Calculated properties

| Formula | System | Theory | Remark | Thermodynamic threshold (T = 0 K) [eV] |
|---|---|---|---|---|
| gas-phase ion-pair formation e⁻ + Zr(NHMe)(NMe2)3 → Zr(NHMe)(NMe2)2⁺ + NMe2⁻ + e⁻ | - | ωB97M-V//ωB97X-D3(BJ) | not checked against measurements | 8.52 |
| the gas-phase dissociative ionization e⁻ + Hf(GeH3)(NMe2)3 → Hf(NMe2)3⁺ + GeH3 + 2 e⁻ | - | PBE0-D3(BJ)//ωB97X-D3(BJ) | not checked against measurements | 8.35 |
| the gas-phase ion-pair formation e⁻ + NEtMe2 → NMe2⁺ (rearranged) + C2H5⁻ + e⁻ | parent molecule: ethyldimethylamine | PBE0-D3(BJ)//ωB97X-D3(BJ) | not checked against measurements | 9.38 |
| gas-phase dissociative electron attachment e⁻ + VCl3(OSiMe3) → VCl2(OSiMe3) + Cl⁻ | - | PBE0-D3(BJ)//ωB97X-D3(BJ) | not checked against measurements | -0.37 |
| gas-phase ion-pair formation e⁻ + Hdmamp → CH3C(CH2)(CH3)OH⁻ + NMe2⁺ (rearranged) + e⁻ | parent molecule: 1-dimethylamino-2-methyl-2-propanol | PBE0-D3(BJ)//ωB97X-D3(BJ) | not checked against measurements | 8.60 |
| gas-phase dissociative ionization e⁻ + CrO2Et2 → CrO2Et + C2H5⁺ + 2 e⁻ | - | ωB97M-V//ωB97X-D3(BJ) | not checked against measurements; unsure, as CCSD(T) disagrees; the double hybrid and the other functionals disagree | 9.75 |
| gas-phase dissociative electron attachment e⁻ + Hnacnac → CH3NC(CH3)CHCCH3 + NHMe⁻ | parent molecule: N,N'-dimethyl-2,4-pentanediimine (enamine) | CCSD(T)//ωB97X-D3(BJ) | not checked against measurements | 3.95 |
| the gas-phase dissociative electron attachment e⁻ + ZrH(vinyl)3 → Zr(vinyl)3 + H⁻ | - | ωB97M-V//ωB97X-D3(BJ) | not checked against measurements | 2.25 |
| electron-induced heterolytic dissociation Mn(CF$_3$)(CO)$_5$ → Mn(CF$_3$)(CO)$_4$⁻ + CO⁺ in the gas phase | - | ωB97M-V//ωB97X-D3(BJ) | not checked against measurements; far from the other functionals | 13.31 |
| gas-phase dissociative ionization e⁻ + GaCl2(hfac) → GaCl2⁺ + hfac + 2 e⁻ | hfac: hexafluoroacetylacetonato | B2GP-PLYP-D3(BJ)//ωB97X-D3(BJ) | not checked against measurements | 12.76 |
| gas-phase dissociative electron attachment e⁻ + NbF4(OiPr) → NbF3(OiPr)⁻ + F | - | ωB97M-V//ωB97X-D3(BJ) | not checked against measurements | 4.10 |
| gas-phase ion-pair formation e⁻ + Cu(nacnac)(C2H4) → Cu(C2H4)⁻ (as loosely held pieces) + nacnac⁺ (rearranged) + e⁻ | nacnac: N,N'-dimethyl-2,4-pentanediiminato | PBE0-D3(BJ)//ωB97X-D3(BJ) | not checked against measurements | 7.94 |
| gas-phase dissociative ionization e⁻ + Hf(MeCp)Me → HfMe⁺ + MeCp + 2 e⁻ | - | CCSD(T)//ωB97X-D3(BJ) | not checked against measurements | 10.77 |
| electron-induced heterolytic cleavage NbCl$_5$(OH$_2$) → NbCl$_4$(OH$_2$)⁺ + Cl⁻ in the gas phase | - | CCSD(T)//ωB97X-D3(BJ) | not checked against measurements | 6.80 |
| gas-phase dissociative electron attachment e⁻ + Si(OH)(OMe)3 → Si(OH)(OMe)2 + OCH3⁻ | - | CCSD(T)//ωB97X-D3(BJ) | not checked against measurements | 3.88 |
| gas-phase dissociative ionization e⁻ + SiBr(NMe2) → SiBr + NMe2⁺ (rearranged) + 2 e⁻ | - | CCSD(T)//ωB97X-D3(BJ) | not checked against measurements | 9.77 |
| gas-phase dissociative ionization e⁻ + VCl3(OtBu) → VCl3 + OtBu⁺ (rearranged) + 2 e⁻ | - | PBE0-D3(BJ)//ωB97X-D3(BJ) | not checked against measurements | 9.23 |
| gas-phase dissociative electron attachment e⁻ + Co(MeCp)(chd) → Co(chd)⁻ + MeCp | chd: 1,3-cyclohexadiene | r2SCAN-D4//ωB97X-D3(BJ) | not checked against measurements; the double hybrid and the other functionals disagree; a ground state's spin is unsure | 3.98 |
| the gas-phase dissociative electron attachment e⁻ + Pt(OH)(hfac) → Pt(hfac) + OH⁻ | hfac: hexafluoroacetylacetonato | PBE0-D3(BJ)//ωB97X-D3(BJ) | not checked against measurements | 1.85 |
| gas-phase dissociative ionization e⁻ + MgCp(NEt2) → Mg(NEt2) + Cp⁺ + 2 e⁻ | - | B2GP-PLYP-D3(BJ)//ωB97X-D3(BJ) | not checked against measurements | 11.83 |
| gas-phase ion-pair formation e⁻ + LaH(OiPr)2 → LaH(OiPr)⁺ + OiPr⁻ + e⁻ | - | B2GP-PLYP-D3(BJ)//ωB97X-D3(BJ) | not checked against measurements | 8.18 |
| the gas-phase dissociative ionization e⁻ + PMe2(OiPr) → PMe(OiPr)⁺ + CH3 + 2 e⁻ | - | r2SCAN-D4//ωB97X-D3(BJ) | not checked against measurements | 9.72 |
| gas-phase dissociative electron attachment e⁻ + Fe(CO)4(NMe3) → Fe(CO)4⁻ + NMe3 | - | r2SCAN-D4//ωB97X-D3(BJ) | not checked against measurements; the double hybrid and the other functionals disagree | -1.30 |
| gas-phase dissociative electron attachment e⁻ + SeMe(NEt2) → Se(NEt2) + CH3⁻ | - | r2SCAN-D4//ωB97X-D3(BJ) | not checked against measurements | 2.07 |